Compound	Space group	Case	Theory	Calculated VBM–CBM gap [eV]
AlIn$_{4}$P$_{4}$Sb(100)	I$\bar{4}$m2, tetragonal	t$_{film}$ = 4.2 Å	HSEsol+SOC	1.5
ErPd2Si2	I4/mmm	(100) surface, 4.1 Å film	GGA-PBEsol	0.0
Mo$_{4}$V(001)	C2/m, monoclinic	t$_{film}$ = 10.7 Å	LDA	0.0
BaRh2In	-	(10-10) film, about 12 Å thick (on the ordered crystal's own axes), with Cu for the outermost Rh	HSE06	0.0